[ωB97M-V with measured sublimation enthalpies] reaction Ir(EtCp)(chd)(g) + 69/2 N2O(g) → Ir(s) + 13 CO2(g) + 69/2 N2(g) + 17/2 H2O(g), chd: 1,3-cyclohexadiene (remark: this method missed its lab check): ΔH_298K for the reaction = -106.72 eV
[ωB97M-V with measured sublimation enthalpies] reaction Mo((CH3)3CN)2Cl2(g) + 3/5 N2O(g) → Mo(s) + 8/5 CH3C(CH3)NH(g) + 8/5 CH3CN(g) + 3/10 O2(g) + 2 HCl(g) (remark: this method missed its lab check): ΔH_298K for the reaction = 1.67 eV
[ωB97M(2) with measured sublimation enthalpies and rev-vdW-DF2's formation energy of the solid] reaction Ni(dmap)2(g) + SiHCl3(g) + H2(g) → NiSi(s) + CH3N(CH3)CH2C(CH3)O(g) + CH3CHCH2(g) + CH3NCH2(g) + 3 HCl(g) + H2O(g), dmap: 1-dimethylamino-2-propoxide (remark: the same calculation in ωB97M-V missed its lab check): ΔH_298K for the reaction = 3.30 eV
[ωB97M-V with measured sublimation enthalpies and rev-vdW-DF2's formation energy of the solid] the reaction 3 Ir(acac)3(g) + 5 SiH3CH3(g) → Ir3Si5(s) + 9 CH3CHCH2(g) + 9 CH2CO(g) + 1/4 C2H4(g) + 9/2 CO2(g) + 10 H2(g), acac: acetylacetonate (remark: this method missed its lab check): ΔH_298K for the reaction = 9.66 eV
[ωB97M-V with measured sublimation enthalpies and rev-vdW-DF2's formation energy of the solid] reaction Ti(CH3CH(CH3)O)4(g) + 4 SiHCl3(g) → TiSi2(s) + 2 SiCl4(g) + 4 CH3C(CH3)O(g) + 2 H2(g) + 4 HCl(g) (remark: this method missed its lab check): ΔH_298K for the reaction = 7.37 eV
[ωB97M(2) with measured sublimation enthalpies and rev-vdW-DF2's formation energy of the solid] reaction Ir(CH2CHCH2)3(g) + 3/2 Al(CH3)2Cl(g) → IrAl(s) + 1/2 AlCl3(g) + 3 CH3CHCH2(g) + 3/2 C2H2(g) + 3/2 H2(g) (remark: the same calculation in ωB97M-V missed its lab check): ΔH_298K for the reaction = 1.58 eV
[CCSD(T) with measured sublimation enthalpies] the reaction Ru(cymene)(chd)(g) + 2 CH3CH(CH3)OH(g) → Ru(s) + C6H6(g) + 2 CH3C(CH3)O(g) + 5 C2H4(g), chd: 1,3-cyclohexadiene, cymene: p-cymene: ΔH_298K for the reaction = 3.53 eV
[ωB97M-V with measured sublimation enthalpies and rev-vdW-DF2's formation energy of the solid] reaction 1/2 [NiCl2]2(g) + Si3H8(g) → NiSi2(s) + SiCl2(g) + 4 H2(g) (remark: this method missed its lab check): ΔH_298K for the reaction = -2.38 eV
[ωB97M-V with measured sublimation enthalpies] reaction 1/2 Co2(CO)8(g) → Co(s) + 4 CO(g) (remark: this method missed its lab check): ΔH_298K for the reaction = 0.33 eV
[ωB97M(2) with measured sublimation enthalpies] reaction Rh(hfac)(CO)2(g) + 1/2 BH3(g) → Rh(s) + 1/2 BH2OC(CF3)(CHC(CF3)(O))(g) + 1/2 Hhfac(g) + 2 CO(g), Hhfac: hexafluoroacetylacetone (enol), hfac: hexafluoroacetylacetonate (remark: the same calculation in ωB97M-V missed its lab check): ΔH_298K for the reaction = -0.07 eV
[ωB97M-V with measured sublimation enthalpies and rev-vdW-DF2's formation energy of the solid] reaction Co(acac)2(g) + 2 SiH3CH3(g) → CoSi2(s) + 4 C2H2(g) + 4 CO(g) + 9 H2(g), acac: acetylacetonate (remark: this method missed its lab check): ΔH_298K for the reaction = 12.88 eV
[ωB97M-V with measured sublimation enthalpies and rev-vdW-DF2's formation energy of the solid] reaction 2 TaI5(g) + 11 [Al(CH3)2Cl]2(g) → Ta2Al(s) + 10 Al(CH3)2I(g) + 11 Al(CH3)Cl2(g) + 13 CH3(g) (remark: this method missed its lab check): ΔH_298K for the reaction = 32.63 eV
[ωB97M(2) with measured sublimation enthalpies and rev-vdW-DF2's formation energy of the solid] reaction Ru(EtCp)2(g) + 1/2 [AlCl3]2(g) + 13/2 H2(g) → RuAl(s) + 7 C2H4(g) + 3 HCl(g) (remark: the same calculation in ωB97M-V missed its lab check): ΔH_298K for the reaction = 5.78 eV
[ωB97M(2) with measured sublimation enthalpies and rev-vdW-DF2's formation energy of the solid] reaction 3 Mo(C6H6)2(g) + 6 SiH2I2(g) → Mo3Si(s) + 6 C6H6(g) + SiI4(g) + 4 SiI2(g) + 6 H2(g) (remark: the same calculation in ωB97M-V missed its lab check): ΔH_298K for the reaction = 0.59 eV
[ωB97M-V with measured sublimation enthalpies and rev-vdW-DF2's formation energy of the solid] reaction RhH(PF3)4(g) + SiCl4(g) + 3/2 H2(g) → RhSi(s) + 4 PF3(g) + 4 HCl(g) (remark: this method missed its lab check): ΔH_298K for the reaction = 2.94 eV
[CCSD(T) with measured sublimation enthalpies and rev-vdW-DF2's formation energy of the solid] reaction 3 Rh(Me-amd)(CO)2(g) + 4 SiH4(g) → Rh3Si4(s) + 3 CH3NCCH2(g) + 3 HCN(g) + 6 CO(g) + 25/2 H2(g), Me-amd: N,N'-dimethylacetamidinate: ΔH_298K for the reaction = 4.01 eV
[CCSD(T) with measured sublimation enthalpies and rev-vdW-DF2's formation energy of the solid] reaction Ru(acac)2(CO)2(g) + 6 Al(C2H5)3(g) → RuAl6(s) + 2 CH3CCC(CH3)O(g) + 11 C2H4(g) + 7 C2H6(g) + 2 CO(g) + H2(g) + 2 H2O(g), acac: acetylacetonate: ΔH_298K for the reaction = 6.05 eV
[ωB97M(2) with measured sublimation enthalpies and rev-vdW-DF2's formation energy of the solid] reaction 3 Pt(MeCp)(CH3)3(g) + SiHCl3(g) → Pt3Si(s) + 3 cyclo[C(CH2)CHCHCHCH](g) + 2 C2H4(g) + 5 CH4(g) + 3 HCl(g) (remark: the same calculation in ωB97M-V missed its lab check): ΔH_298K for the reaction = -1.00 eV
[ωB97M-V with measured sublimation enthalpies and rev-vdW-DF2's formation energy of the solid] the reaction 2 MoOCl4(g) + 7/4 Si2H6(g) → MoSi2(s) + MoO2Cl2(g) + 3/2 SiCl4(g) + 21/4 H2(g) (remark: this method missed its lab check): ΔH_298K for the reaction = -8.20 eV
[ωB97M(2) with measured sublimation enthalpies and rev-vdW-DF2's formation energy of the solid] reaction CoH(PF3)4(g) + 2 SiH2I2(g) → CoSi(s) + SiI4(g) + 4 PF3(g) + 5/2 H2(g) (remark: the same calculation in ωB97M-V missed its lab check): ΔH_298K for the reaction = 2.70 eV
[ωB97M-V with measured sublimation enthalpies and rev-vdW-DF2's formation energy of the solid] reaction Ta(N(CH3)2)5(g) + 2/3 Si3H8(g) → TaSi2(s) + 5 CH3NCH2(g) + 31/6 H2(g) (remark: this method missed its lab check): ΔH_298K for the reaction = 4.17 eV
[ωB97M-V with measured sublimation enthalpies and rev-vdW-DF2's formation energy of the solid] reaction Nb(N(CH3)2)5(g) + 4 SiH3Cl(g) → NbSi2(s) + 5 CH3NCH2(g) + 2 SiCl2(g) + 17/2 H2(g) (remark: this method missed its lab check): ΔH_298K for the reaction = 5.86 eV
[CCSD(T) with measured sublimation enthalpies and rev-vdW-DF2's formation energy of the solid] the reaction TiCl4(g) + 1/2 Si2Cl6(g) + 7/2 H2(g) → TiSi(s) + 7 HCl(g): ΔH_298K for the reaction = 4.67 eV
[ωB97M(2) with measured sublimation enthalpies and rev-vdW-DF2's formation energy of the solid] the reaction Ti(N(CH3)2)2Cl2(g) + 3 Al(CH3)3(g) → Al3Ti(s) + 2 CH3NCH2(g) + 9/2 C2H6(g) + 2 HCl(g) (remark: the same calculation in ωB97M-V missed its lab check): ΔH_298K for the reaction = 1.80 eV